First-principles data

formula; space group; case; functional; remark; result
monoclinic YZr2VO8; No. 13; -; r2SCAN; -; "modulus of rigidity (G) 58 GPa; modulus of elasticity in tension 155 GPa"
triclinic CH3NH3TlGe2Cl6; No. 1; -; r²SCAN+rVV10; -; computed bandgap energy 2.55 eV
BiZn7O3F13; P21/m; (40-1) surface; r²SCAN+rVV10; -; "ionisation potential from a semi-local functional 8.26 eV; E_vac − E_CBM (semilocal DFT) 7.30 eV"
2H-vanadium diselenide; -; -; optB86b-vdW; the magnetic order is undecided; "largest atomic magnetic moment 0.82 Bohr magnetons; magnetic polarization J 0.17 T; modulus of the electron spin polarization P(EF) 34 %; magnetic energy difference ΔE = E_other − EFM (lowest-energy other order) 0.0 meV per magnetic atom"
tetragonal Hf2Ta2Cu2Ge2Si4SeS; No. 99; -; r2SCAN; -; "theoretical density 9.14 g/cm³; formation energy with respect to competing phases 51 meV/atom; cohesion energy 5.53 eV atom⁻¹; density of states at the Fermi level 0.16 per eV per atom"
orthorhombic CuSi; No. 71; -; r2SCAN; -; formation energy per atom 0.08 eV atom⁻¹
trigonal Sc3Mg2B4; No. 164; -; r2SCAN; -; bulk modulus K 97 GPa
tetragonal LuPaO4; No. 131; -; HSE06; -; "computed direct band gap 4.64 eV; theoretical density 10.44 g/cm³; formation energy with respect to competing phases -119 meV/atom"
cubic Ca3NF3; No. 221; -; r2SCAN; -; "theoretical density 2.91 g/cm³; formation energy with respect to competing phases 33 meV/atom; cohesion energy 5.03 eV atom⁻¹"
monoclinic Cu2ReCl6; No. 14; -; r²SCAN+rVV10; -; bulk modulus K 25 GPa
defect chalcopyrite cadmium indium telluride; -; -; r²SCAN+rVV10; -; formation energy per atom -0.47 eV atom⁻¹
Al2GeSiS6; Cc; -; r²SCAN+rVV10; -; "theoretical density 2.48 g/cm³; formation energy with respect to competing phases 57 meV/atom; cohesion energy 4.34 eV atom⁻¹"
orthorhombic AuAlS2; No. 33; (100) face; r2SCAN; -; Ead (intact H2, r2SCAN) -0.06 eV
monoclinic Cs3InS3; No. 12; -; HSE06; -; computed bandgap energy 3.49 eV
GeNb2Te2Se2; P21/c; (100) surface; r²SCAN+rVV10; -; γ_surf 0.14 J m⁻²
tetragonal NbVO5; No. 129; -; r2SCAN; -; magnetic moment per atom 0.00 Bohr magnetons per atom
trigonal In2Cr2Ti7N8; No. 164; -; r2SCAN; -; "largest atomic magnetic moment 2.27 Bohr magnetons; magnetic polarization J 0.00 T; modulus of the electron spin polarization P(EF) 0.00 %; magnetic energy difference ΔE = E_other − EFM (lowest-energy other order) -49 meV per magnetic atom"
orthorhombic UGe7V8O32; No. 42; -; r²SCAN+U; -; "theoretical density 5.80 g/cm³; formation energy with respect to competing phases 26 meV/atom"
Ba2SrSiO5; I4/mcm; -; HSE06; -; computed bandgap energy 4.92 eV
Co11Ni2In; P4/nmm; -; r2SCAN; -; cell volume per atom 11.9 A^3/atom
cubic KNaInAlF6; No. 216; -; HSE06; -; computed bandgap energy 5.18 eV
CuAlI4; I222; -; HSE06; -; cell volume per atom 46.9 A^3/atom
orthorhombic BaNi30N6; No. 65; -; r2SCAN; the magnetic order is undecided; "largest atomic magnetic moment 0.84 Bohr magnetons; magnetic polarization J 0.32 T; modulus of the electron spin polarization P(EF) 63 %; magnetic energy difference ΔE = E_other − EFM (lowest-energy other order) 0.0 meV per magnetic atom"
TiNiSi-type MnNiSi; -; -; r2SCAN; -; "theoretical density 6.56 g/cm³; formation energy with respect to competing phases -70 meV/atom; cohesion energy 4.71 eV atom⁻¹; density of states at the Fermi level 0.24 per eV per atom"